When Tb5CoBi2 intermetallic (Pnma) is calculated with r²SCAN, the elongation of the equilibrium shape is 1.06, the flatness of the equilibrium shape is 1.127, the share of the equilibrium shape on its main form of face is 18 %, the mean surface energy of the equilibrium shape is 0.89 J/m², the formation energy of a 5 nm particle is -0.459 eV per atom and the sphericity of the equilibrium shape is 0.95.
When copper tin telluride (Cu2SnTe3) (Imm2) is calculated with r2SCAN+rVV10, the elongation of the equilibrium shape is 1.02, the flatness of the equilibrium shape is 1.01, the share of the equilibrium shape on its main form of face is 33 %, the mean surface energy of the equilibrium shape is 0.451 J/m², the formation energy of a 5 nm particle is -0.049 eV per atom and the sphericity of the equilibrium shape is 0.94.
We ran r2SCAN+rVV10 on ScPd8 intermetallic (I4/mmm) and found that its elongation of the equilibrium shape is 1.02, its flatness of the equilibrium shape is 1, its share of the equilibrium shape on its main form of face is 48 %, its mean surface energy of the equilibrium shape is 1.963 J/m², its formation energy of a 5 nm particle is -0.184 eV per atom and its sphericity of the equilibrium shape is 0.95.
When CeSbSe (P4/nmm) is calculated with r2SCAN+rVV10, the elongation of the equilibrium shape is 1, the flatness of the equilibrium shape is 1.067, the share of the equilibrium shape on its main form of face is 36 %, the mean surface energy of the equilibrium shape is 0.77 J/m², the formation energy of a 5 nm particle is -1.489 eV per atom and the sphericity of the equilibrium shape is 0.94.
When lead selenide (PbSe3) (P21/m) is calculated with r2SCAN+rVV10, the elongation of the equilibrium shape is 1.73, the flatness of the equilibrium shape is 1.17, the share of the equilibrium shape on its main form of face is 18 %, the mean surface energy of the equilibrium shape is 0.29 J/m², the formation energy of a 5 nm particle is -0.171 eV per atom and the sphericity of the equilibrium shape is 0.89.
When Sr2Pt2In intermetallic (C2/c) is calculated with r2SCAN+rVV10, the elongation of the equilibrium shape is 1.03, the flatness of the equilibrium shape is 1.01, the share of the equilibrium shape on its main form of face is 16 %, the mean surface energy of the equilibrium shape is 0.997 J/m², the formation energy of a 5 nm particle is -0.702 eV per atom and the sphericity of the equilibrium shape is 0.96.
We ran r²SCAN on Li4EuIn intermetallic (F-43m) and found that its elongation of the equilibrium shape is 1, its flatness of the equilibrium shape is 1, its mean surface energy of the equilibrium shape is 0.476 J/m² and its formation energy of a 5 nm particle is -0.125 eV per atom.
We ran r²SCAN on GdNiAl2 intermetallic (Cmcm) and found that its elongation of the equilibrium shape is 1.01, its flatness of the equilibrium shape is 1.167, its share of the equilibrium shape on its main form of face is 23 %, its mean surface energy of the equilibrium shape is 1.52 J/m², its formation energy of a 5 nm particle is -0.421 eV per atom and its sphericity of the equilibrium shape is 0.96.
When aluminium monotelluride (P63/mmc) is calculated with r2SCAN+rVV10, the elongation of the equilibrium shape is 1, the flatness of the equilibrium shape is 5.23, the share of the equilibrium shape on its main form of face is 70 %, the mean surface energy of the equilibrium shape is 0.27 J/m² and the formation energy of a 5 nm particle is -0.338 eV per atom.
When strontium indium fluoride (SrInF5) (C2/c) is calculated with r2SCAN+rVV10, the elongation of the equilibrium shape is 1.13, the flatness of the equilibrium shape is 1.09, the share of the equilibrium shape on its main form of face is 21 %, the mean surface energy of the equilibrium shape is 0.72 J/m², the formation energy of a 5 nm particle is -3.435 eV per atom and the sphericity of the equilibrium shape is 0.93.
We ran r²SCAN on tantalum iron silicide (TaFeSi) (Pnma) and found that its elongation of the equilibrium shape is 1.04, its flatness of the equilibrium shape is 1.05, its share of the equilibrium shape on its main form of face is 38 %, its mean surface energy of the equilibrium shape is 2.45 J/m², its formation energy of a 5 nm particle is -0.260 eV per atom and its sphericity of the equilibrium shape is 0.94.
We ran r²SCAN on titanium tantalum carbide (Ti4TaC4) (I4/m) and found that its elongation of the equilibrium shape is 1, its flatness of the equilibrium shape is 1.14, its share of the equilibrium shape on its main form of face is 63 %, its mean surface energy of the equilibrium shape is 2.04 J/m², its formation energy of a 5 nm particle is -0.681 eV per atom and its sphericity of the equilibrium shape is 0.82.
We ran r²SCAN on Au3I6MnO18 (P-1) (remark: with most of the surface rearranged) and found that its elongation of the equilibrium shape is 1.28, its flatness of the equilibrium shape is 1.16, its share of the equilibrium shape on its main form of face is 27 % and its mean surface energy of the equilibrium shape is 0.26 J/m².
When iron gallium silicide (Fe2GaSi) (P4/mmm) is calculated with r²SCAN, the elongation of the equilibrium shape is 1, the flatness of the equilibrium shape is 1.11, the mean surface energy of the equilibrium shape is 1.245 J/m², the formation energy of a 5 nm particle is 0.052 eV per atom and the sphericity of the equilibrium shape is 0.92.
We ran r²SCAN on hafnium tantalum boride (HfTaB2) (Amm2) and found that its elongation of the equilibrium shape is 1.1, its flatness of the equilibrium shape is 1.05, its share of the equilibrium shape on its main form of face is 38 %, its mean surface energy of the equilibrium shape is 3.113 J/m², its formation energy of a 5 nm particle is -0.537 eV per atom and its sphericity of the equilibrium shape is 0.94.
We ran r2SCAN+rVV10 on pyrochlore Y2Hf2O7 (Fd-3m) (remark: with most of the surface rearranged) and found that its elongation of the equilibrium shape is 1, its flatness of the equilibrium shape is 1, its share of the equilibrium shape on its main form of face is 100 %, its mean surface energy of the equilibrium shape is 1.50 J/m², its formation energy of a 5 nm particle is -3.734 eV per atom and its sphericity of the equilibrium shape is 0.927.
When Mg5Pd2 (P63/mmc) is calculated with r²SCAN, the elongation of the equilibrium shape is 1, the flatness of the equilibrium shape is 1.048, the share of the equilibrium shape on its main form of face is 22 %, the mean surface energy of the equilibrium shape is 1.00 J/m², the formation energy of a 5 nm particle is -0.328 eV per atom and the sphericity of the equilibrium shape is 0.97.
We ran r²SCAN on Rh2O3(II)-type diindium trioxide and found that its elongation of the equilibrium shape is 1.02, its flatness of the equilibrium shape is 1.08, its share of the equilibrium shape on its main form of face is 25 %, its mean surface energy of the equilibrium shape is 1.42 J/m², its formation energy of a 5 nm particle is -1.676 eV per atom and its sphericity of the equilibrium shape is 0.96.
When L12 scandium trialuminide (Pm-3m) is calculated with r2SCAN+rVV10, the elongation of the equilibrium shape is 1, the flatness of the equilibrium shape is 1, the share of the equilibrium shape on its main form of face is 49 %, the mean surface energy of the equilibrium shape is 1.583 J/m², the formation energy of a 5 nm particle is -0.274 eV per atom and the sphericity of the equilibrium shape is 0.95.
We ran r²SCAN on ditantalum pentoxide (Pmmn) and found that its elongation of the equilibrium shape is 1.32, its flatness of the equilibrium shape is 1.15, its share of the equilibrium shape on its main form of face is 36 %, its mean surface energy of the equilibrium shape is 0.902 J/m², its formation energy of a 5 nm particle is -2.970 eV per atom and its sphericity of the equilibrium shape is 0.88.
When trititanium aluminide (P63/mmc) is calculated with r²SCAN, the elongation of the equilibrium shape is 1.04, the flatness of the equilibrium shape is 1, the share of the equilibrium shape on its main form of face is 49 %, the mean surface energy of the equilibrium shape is 2.179 J/m², the formation energy of a 5 nm particle is -0.016 eV per atom and the sphericity of the equilibrium shape is 0.96.
When TaNb6In (Pm-3) is calculated with r²SCAN, the elongation of the equilibrium shape is 1, the flatness of the equilibrium shape is 1, the share of the equilibrium shape on its main form of face is 37.8 %, the mean surface energy of the equilibrium shape is 2.37 J/m², the formation energy of a 5 nm particle is 0.270 eV per atom and the sphericity of the equilibrium shape is 0.98.
When scandium hafnium oxide (Sc4Hf3O12) (P-1) is calculated with r²SCAN, the elongation of the equilibrium shape is 1.03, the flatness of the equilibrium shape is 1.15, the share of the equilibrium shape on its main form of face is 25 %, the mean surface energy of the equilibrium shape is 1.174 J/m², the formation energy of a 5 nm particle is -3.698 eV per atom and the sphericity of the equilibrium shape is 0.87.
When indium telluride (In5Te) (Cm) is calculated with r2SCAN+rVV10, the elongation of the equilibrium shape is 1.08, the flatness of the equilibrium shape is 1.083, the share of the equilibrium shape on its main form of face is 57 %, the mean surface energy of the equilibrium shape is 0.38 J/m², the formation energy of a 5 nm particle is 0.010 eV per atom and the sphericity of the equilibrium shape is 0.86.